r2SCAN run on Ce2NdTb3N6 [C2/m] finished: minimum Tb–N interatomic distance = 2.45 Å, minimum Ce–N interatomic distance = 2.50 Å, minimum Nd–N interatomic distance = 2.56 Å
r2SCAN+rVV10 run on Te4W3 [R-3] finished: shortest W–W distance = 2.66 Å, minimum W–Te interatomic distance = 2.75 Å
r2SCAN run on Al8CoPd2 [C2/m] finished: minimum Co–Al interatomic distance = 2.36 Å, minimum Pd–Al interatomic distance = 2.57 Å
r2SCAN run on BaCd4Sr2 [Immm] finished: shortest Cd–Cd distance = 2.93 Å, minimum Sr–Cd interatomic distance = 3.42 Å, minimum Ba–Cd interatomic distance = 3.67 Å
r2SCAN run on MgNa2S4Th [P2/m] finished: minimum Mg–S interatomic distance = 2.70 Å, minimum Th–S interatomic distance = 2.74 Å, minimum Na–S interatomic distance = 2.87 Å
r2SCAN run on Cu4NiPt5 [P4/mmm] finished: minimum Ni–Pt interatomic distance = 2.60 Å, minimum Pt–Cu interatomic distance = 2.64 Å
r2SCAN+rVV10 run on C15H15N3O3S [P-1] finished: minimum H–N interatomic distance = 1.01 Å, minimum C–H interatomic distance = 1.08 Å, minimum C–O interatomic distance = 1.23 Å, minimum C–N interatomic distance = 1.34 Å, shortest C–C distance = 1.38 Å, minimum O–S interatomic distance = 1.45 Å
r2SCAN run on Zr3NbFe4 [P4/mmm] finished: minimum Nb–Fe interatomic distance = 2.66 Å, minimum Zr–Fe interatomic distance = 2.73 Å
r2SCAN run on Au3Ga6Y2 [P-62m] finished: minimum Au–Ga interatomic distance = 2.49 Å, minimum Y–Au interatomic distance = 3.21 Å
r2SCAN run on Al3NbRu4 [Pmmm] finished: minimum Ru–Al interatomic distance = 2.57 Å, minimum Nb–Ru interatomic distance = 2.63 Å
r2SCAN+rVV10 run on AgF2O [C2] finished: shortest O–O distance = 1.21 Å, minimum Ag–F interatomic distance = 2.09 Å
r2SCAN run on Ga2NiPt3Sc2 [P3m1] finished: minimum Ni–Ga interatomic distance = 2.51 Å, minimum Pt–Ga interatomic distance = 2.55 Å, minimum Sc–Pt interatomic distance = 2.75 Å, minimum Sc–Ni interatomic distance = 2.78 Å